{"compound": "BiCuSnO2S", "space_group": "P4/nmm", "method": "rev-vdW-DF2", "ρ_calc [g/cm^3]": 7.52}
{"compound": "HgScIO6", "space_group": "P312", "method": "r²SCAN+rVV10", "ρ_calc [g/cm^3]": 6.62, "formation energy with respect to competing phases [meV per atom]": -4, "cohesive energy Ec [eV per atom]": 3.96}
{"compound": "BaThCuZnSi2", "space_group": "P21/m", "method": "r²SCAN", "ρ_calc [g/cm^3]": 6.60, "formation energy with respect to competing phases [meV per atom]": 23, "cohesive energy Ec [eV per atom]": 4.34, "DOS at EF [per eV per atom]": 0.55}
{"compound": "CdZnIn4Se4S4", "space_group": "F-43m", "method": "r²SCAN+rVV10", "ρ_calc [g/cm^3]": 5.40, "cohesive energy Ec [eV per atom]": 3.39}
{"compound": "LiCuAl", "space_group": "P3m1", "method": "r²SCAN", "ρ_calc [g/cm^3]": 4.12, "cohesive energy Ec [eV per atom]": 3.26, "DOS at EF [per eV per atom]": 0.207}
{"compound": "ZrPtPb", "space_group": "F-43m", "method": "r²SCAN+rVV10", "ρ_calc [g/cm^3]": 12.25, "formation energy with respect to competing phases [meV per atom]": -71, "cohesive energy Ec [eV per atom]": 5.90}
{"compound": "CdBeTe2", "space_group": "I-42d", "method": "r²SCAN", "ρ_calc [g/cm^3]": 5.55, "formation energy with respect to competing phases [meV per atom]": 23, "cohesive energy Ec [eV per atom]": 2.85}
{"compound": "InNb3O6", "space_group": "P-62m", "method": "r²SCAN+rVV10", "ρ_calc [g/cm^3]": 5.27, "formation energy with respect to competing phases [meV per atom]": 213, "cohesive energy Ec [eV per atom]": 6.35}
{"compound": "AcAsS", "space_group": "Pnma", "method": "r²SCAN", "ρ_calc [g/cm^3]": 7.01, "formation energy with respect to competing phases [meV per atom]": 19, "cohesive energy Ec [eV per atom]": 5.00, "DOS at EF [per eV per atom]": 0.00}
{"compound": "Ac3Si6N11", "space_group": "Pmmn", "method": "r²SCAN", "ρ_calc [g/cm^3]": 6.36, "formation energy with respect to competing phases [meV per atom]": 8, "cohesive energy Ec [eV per atom]": 6.04}
{"compound": "Ti3Sn2W2O16", "space_group": "Aea2", "method": "r²SCAN+rVV10", "ρ_calc [g/cm^3]": 6.45, "cohesive energy Ec [eV per atom]": 6.25}
{"compound": "delafossite AgScO2", "method": "r²SCAN", "ρ_calc [g/cm^3]": 5.57, "formation energy with respect to competing phases [meV per atom]": -32, "cohesive energy Ec [eV per atom]": 5.64}